optB88-vdW on rev-vdW-DF2 geometries run on bare Ni(111), ordered monolayer of the alkyne C8H6 (R-C≡CH → RCC* + ½ H2, R = phenyl), 3.85 molecules per nm², 2 per cell (remark: not checked against measurements) finished: reaction energy per molecule (from the uncoated surface and the gas, negative if favourable) = -2.17 eV
rev-vdW-DF2 run on CHCHCHCHCCH/Ir(100) adsorption system finished: shortest bond from adsorbate C to surface Ir = 2.05 Å, longest C-C bond length within the adsorbate = 1.49 Å
ωB97M-V/C-PCM//B3LYP-D4 run on wet-etch step in which water cleaves the Ge-O bond of GeF3-OSi(OH)3 (cluster model of Ge silicate), associative mechanism, in pure water, 3 extra water molecules treated explicitly (remark: this method missed its lab check) finished: Gibbs energy of the third intermediate relative to the separated reactants (adduct, 25 °C) = -32.6 kJ/mol, Gibbs energy of the fourth intermediate relative to the separated reactants (adduct, 25 °C) = -11.6 kJ/mol, Gibbs energy of the fifth transition state relative to the separated reactants (Ge-O breaks and H transfer, 25 °C) = 1.1 kJ/mol, Gibbs energy of the product complex relative to the separated reactants (25 °C) = -31.7 kJ/mol
PBE0-D3(BJ) on r²SCAN+rVV10 geometries run on amorphous GeSe network, reaction Ge-Se + HF → Ge-F + H-Se of one molecule with one Ge-Se bond, a single typical 2.4 Å bond between the attacked Ge (bound to 4 Se) and the leaving Se (bound to 2 Ge, bond angle 98°) (remark: a learned potential made the glass; the highest of 2 saddles) finished: calculated gap of the cell at Γ (at the transition state) = 1.79 eV